Computed values

rev-vdW-DF2//r2SCAN+rVV10 run on amorphous-phase ZrF4, ligand transfer F* + Hhfac → hfac* + HF, which hands hfac to a top Zr atom (originally bonded to 6 F), 1.39 nm^2 surface supercell (remark: r2SCAN+rVV10 missed its lab check on barriers; one site of one small amorphous model; the saddle may be that of another motion) finished: Ea from the adsorbed state = 0.68 eV, ETS − E_separated reactants = -0.19 eV, energy barrier of the back reaction from the adsorbed products = 0.11 eV
r2SCAN+rVV10 on r2SCAN geometries run on excess Co atom in non-crystalline La2Hf2O7, q = 0, ensemble mean over amorphous models, lowest-energy site in each (remark: not checked against measurements; a learned potential made the glass; the glass settled further in some cells) finished: solution energy relative to bulk Co = 2.16 eV, dissolution energy with respect to a free Co atom = -2.73 eV
r²SCAN run on RuSi (No. 221), substitutional Nb on the Si site, chemical potentials bounded by the elemental phases or spontaneous vacancy formation, competing compounds not considered (remark: not checked against measurements; may not be converged with the cell's size) finished: defect formation energy of dissolved Nb, Ru-rich chemical potentials, bulk Nb reference = 0.65 eV, defect formation energy of dissolved Nb, Si-rich chemical potentials, bulk Nb reference = 0.92 eV
r2SCAN on r2SCAN+rVV10 geometries run on bare Ru(0001), C atom (in C2H6N; bonded to 3 H and N; one of 2 alike) of the adsorbed product of the step SiMe3(NMe2) → SiMe3* + NMe2*, coverage 0.99 per nm² (remark: the product may have lower forms) finished: ground-state q_Bader(C) = 0.37 e
HISS run on N-decorated O vacancy near the interface of amorphous HfO2 on amorphous InGa3Zn2O8, a-HfO2 side of interface 1, d = 0.2 Å (remark: one site in one model; includes a wider rearrangement of the stack; a lower structure may be missing; not checked against measurements) finished: binding energy of N relative to a free N atom (positive if bound), Fermi level at the VBM of amorphous InGa3Zn2O8 = 11.32 eV, binding energy of N relative to a free N atom (positive if bound), Fermi level at midgap of amorphous InGa3Zn2O8 = 5.61 eV
rev-vdW-DF2 run on CH3CH2OH on Mo(110) with 8.9 preadsorbed Cl atoms per nm², cell cross-section 1.12 nm^2 (remark: this method missed its lab check on clean surfaces; it binds differently on the clean surface) finished: weakening of adsorption relative to the clean surface (positive if weaker) = 0.67 eV
transition-state theory on PBEsol with r2SCAN+rVV10's prefactor run on single Au adatom at a close-packed step on vicinal W(110) (remark: the same calculation in r2SCAN+rVV10 missed its lab check on barriers) finished: rate constant k(25 °C) per path for descent of the step by hopping = 3.6e+07 s⁻¹, rate constant k(100 °C) per path for descent of the step by hopping = 2.8e+08 s⁻¹, rate constant k(250 °C) per path for descent of the step by hopping = 2.9e+09 s⁻¹, rate constant k(400 °C) per path for descent of the step by hopping = 1.1e+10 s⁻¹
DD-r2SCAN run on 4H-SiC, complex of substitutional Ge on the Si site and a missing C atom, lowest-energy configuration for each charge state (remark: not checked against measurements) finished: (2+/+) defect level above the top of the valence band = 1.76 eV, dε(+2/+1)/dP, referenced to the VBM = -5 meV/GPa, shift per unit pressure of the (+2/+1) trap depth measured from the conduction band edge, EC − ET = 8 meV/GPa
PBEsol run on clean Si0.75Ge0.25(001)-2×1, band of the scissor of AsH2 bonded to Si (one mode per cell) at the reacting site after the step AsH3(g) → AsH2* + H* (at the two atoms of one dimer (bare Si and bare Si)), 2.4 nm² cell (remark: not checked against measurements; the product may have lower forms; rough, from few k-points) finished: IR intensity per cell summed over both in-plane directions = 26 km/mol
LAK on r2SCAN geometries run on a-InZnO (In:Zn = 1:2), In atom (neighbours O at 2.06, 2.19, 2.22, 2.24 and 2.25 Å; H at 1.84 Å; nearest metal In at 3.02 Å; 1.84 Å from the defect) at an O vacancy holding two H (charge 0; as two H on metals; the missing O was bonded to 2 In and 2 Zn; nearest metals Zn at 1.9 Å, In at 2.4 Å, Zn at 2.6 Å, In at 2.8 Å and Zn at 3.0 Å) (remark: such values missed their lab check, which had only other elements; a learned potential made the glass) finished: C_Q (e²qQ/h) of ¹¹⁵In = 162 MHz, electric field gradient asymmetry parameter = 0.36
ωB97M-V/SMD//B3LYP-D4 run on In(OH)F(H2O)-NHIn(OH)2(H2O) + H2O2(aq) In-N bond-cleavage step without O-O scission, on a cluster model of InN, 3 additional explicit water molecules, 1 M etchant, pathway in which the metal first binds the incoming group (remark: this method missed its lab check; the change with temperature is unreliable; the metal has fewer neighbors than in many solids, so may react far more easily than its film; the metal may hold too few waters; ωB97M-V's barriers on metals are below measured ones; forms with a further bridge, which can be much lower, were left out) finished: ΔG‡ at 80 °C (maximum rise in G from the reactants or any prior on- or off-path minimum) = 70.9 kJ/mol, base-10 logarithm of the per-bond Eyring rate in s⁻¹ at 80 °C and an etchant concentration of 1 mol L⁻¹ = 2.4
B3LYP-D4/C-PCM run on third intermediate in the aqueous cleavage of the Si-N bond of Si(NH2)F2-NHSiH3 (a cluster model of silicon nitride) by H3PO4 with H3O⁺, 3 further explicit waters, etchant at 1 mol/L, its parts already together, associative path; at this point: adduct finished: Si–N distance to the leaving group = 1.931 Å
rev-vdW-DF2 run on TiSi(210) slab with one In atom substituted at the Ti site 5.1 Å below its Si/Ti-terminated surface, setting with a > c > b (remark: this method missed its lab check on pure metals) finished: E_subst for In replacing Ti, with μ(In) = E(InH3, gas) − (3/2)E(H2, gas) and μ(Ti) = E(solid Ti) per atom = 1.95 eV
harmonic transition-state theory on rev-vdW-DF2 run on the reaction Co(iPr-dad)2* → Co(iPr-dad)* + iPr-dad* on Co/Si-terminated CoSi(100) precovered with 20.5 Co per nm², 1.56 nm² cell, iPr-dad: 1,4-diisopropyl-1,4-diazabutadiene (remark: this method missed its lab check on clean surfaces' barriers; the barrier may be far too high, as the path may not begin at the reactant's lowest pose; the surface itself rearranges; DFT didn't follow the whole path; may be too fast, as any rise to the separated fragments isn't counted) finished: log10 of the forward rate constant in s⁻¹ at 200 °C = -20.2, log10 of the forward rate constant in s⁻¹ at 300 °C = -14.5, log10 of the forward rate constant in s⁻¹ at 400 °C = -10.4, reactive sticking coefficient at 300 °C (log10) = 0.0
HSE06 run on ScAl7N8 (No. 8), substitutional K on the Sc site, ordered alloy, chemical potentials referenced to the elemental phases (remark: a hybrid suits this metal reservoir poorly; not checked against measurements) finished: formation energy (charge -2, Fermi level at VBM) = 14.30 eV
a mean-field microkinetic model on optB88-vdW//rev-vdW-DF2 (worse than guessing on published processes) run on thermal ALD of CuAl on Al/Cu-terminated η2-CuAl(001) (axes b < c < a) from [CuCl]3, then AlCl3, then H2, doses: 10 Pa for 2 s then 100 Pa for 10 s then 100 Pa for 10 s, with 5 s purges (remark: this model missed its lab check; growth may be false or begin too cold, as the functionals may put it too far downhill; growth from the precursor alone may be false; saturation is unsure, as dense layers rebuild the surface; no growth of CuAl) finished: net Al growth per cycle at 100 °C = 0.00 atoms/nm², net Cu growth per cycle at 100 °C = 0.00 atoms/nm², net Al growth per cycle at 200 °C = 0.00 atoms/nm², net Cu growth per cycle at 200 °C = 0.076 atoms/nm²